DFT results

Task: estimate the r²SCAN result for NbO on c-BN(110).
Answer: specific interfacial energy 1.15 J/m²

Task: estimate the r2SCAN with HSE06 band edges result for the AlGaN2 (10-10)/IrO2 interface (remark: this method failed its lab check).
Answer: Schottky barrier Φ_n 2.20 eV and Schottky barrier Φ_p 1.98 eV

Task: estimate the r2SCAN+rVV10 result for Pm-3m CsHgF3(100) on Fm-3m KI(100).
Answer: work of separation 0.57 J/m², d_min (film–substrate) 2.53 Å and interface dipole 0.66 eV

Q: What does r2SCAN+rVV10 give for a monoclinic As2S3 (010)/cubic RuSi (110) stack?
A: The work of separation is 1.24 J/m², the d_min (film–substrate) is 2.07 Å and the interface dipole is -0.13 eV.

Task: estimate the r2SCAN+rVV10 with HSE06 band edges result for P42/nmc HfO2(001) on R-3m Sr3V2O8(01-12).
Answer: VBO (HfO2 − Sr3V2O8) 0.41 eV and CBO (HfO2 − Sr3V2O8) 1.48 eV

Task: estimate the r2SCAN+rVV10 result for a cubic ScAl3 (100)/cubic TiRu (100) stack.
Answer: work of separation 4.93 J/m², d_min (film–substrate) 2.44 Å and work function difference (ScAl3 minus TiRu) 0.52 eV

Task: estimate the r2SCAN+rVV10 result for a body-centered cubic Ra (100)/scheelite-type CaZnF4 (001) stack.
Answer: d_min (film–substrate) 2.61 Å and interface dipole -0.80 eV

Q: What does r2SCAN+rVV10 with HSE06 band edges give for a monoclinic Ta2Se3 (10-1)/orthorhombic Sr2PdO3 (001) Schottky contact (remark: this method failed a lab check: a barrier's change between two metals on one substrate)?
A: The Schottky barrier Φ_n is 1.12 eV and the Schottky barrier Φ_p is 0.91 eV.

Task: estimate the r2SCAN+rVV10 result for a trigonal PtSe2 (0001)/rhombohedral SnSb2Te4 (0001) stack.
Answer: d_min (film–substrate) 3.46 Å and interface dipole 0.28 eV

Q: What does r2SCAN with HSE06 band edges give for PdCu3 on AlGaAs2(110) (remark: this method failed its lab check)?
A: The Schottky barrier Φ_n is 1.00 eV and the Schottky barrier Φ_p is 0.74 eV.

Task: estimate the HSE06 result for Sn-doped MoSi2(110)/Si(001) interface (Sn on Si site) (1.12×10¹⁴ atoms/cm²) (remark: an idealized interface; the same calculation in r2SCAN failed its lab check).
Answer: n-type Schottky barrier height 0.80 eV and Schottky barrier height for holes 0.35 eV

Task: estimate the r²SCAN result for the crystalline Hf3TiN4/a-ZrO2 interface, with 2 O/nm² at the interface (remark: a learned potential made the glass; this method failed its lab check).
Answer: effective workfunction Φ_eff 3.684 eV

Task: estimate the r²SCAN result for the GaAs (110)/Re interface.
Answer: specific interfacial energy 1.73 J/m²

Q: What does HSE06 + spin-orbit coupling give for the Al0.9375In0.0625P–Ga0.1875Al0.8125P heterointerface, (001) orientation, at the in-plane lattice constant of GaP?
A: The CBO (Ga0.1875Al0.8125P − Al0.9375In0.0625P) is 0.089 eV, the VBO (Al0.9375In0.0625P − Ga0.1875Al0.8125P) is -0.030 eV, the calculated bandgap of Al0.9375In0.0625P is 2.150 eV and the calculated bandgap of Ga0.1875Al0.8125P is 2.208 eV.

Task: estimate the r2SCAN with HSE06 band edges result for the AlGaN2 (10-10)/Mo2N interface (remark: this method failed its lab check).
Answer: Schottky barrier Φ_n 2.02 eV and Schottky barrier Φ_p 2.16 eV

Q: What does r²SCAN give for the 6H-SiC (000-1)/Zr5Te4 interface?
A: The specific interfacial energy is 1.75 J/m².